Computed values

formula, symmetry, case, theory, surface energy [J/m²]
(110)-oriented Au₃Mg₂Ti surface, P4/mmm, 8.9-Å-thick slab, PBEsol, 1.18
(100)-oriented Co₃Fe₄ surface, I4/mmm, 7.0-Å-thick slab, PBEsol, 2.99
(100)-oriented MgRbSb surface, P4/nmm, 17.0-Å-thick slab, HSE06, 0.42
(100)-oriented magnesium titanate surface, P-1, 5.0-Å-thick slab, MACE-MPA-0 (machine-learned potential), 0.80